Crystal	Symmetry	System	Functional	Theoretical band gap [eV]	experiment
A15 Cr₃Rh	-	+4.5% shear deformation between [110] and [001]	HISS	0.00	unstrained Cr3Rh (A15, Pm-3n): band gap 0 eV (a metal, no gap)
AlTe₆Y₃	R3̄, #148	-	evGW@r2SCAN	1.46	-
CuO2F	C2221	-	HLE17	0.00	-
ITe₂	C2/m, #12	-	r2SCAN+D3(BJ)	0.48	ITe2 (phase not stated): band gap 0.69 eV (single crystal, thermal gap from conductivity, electrical conductivity vs temperature)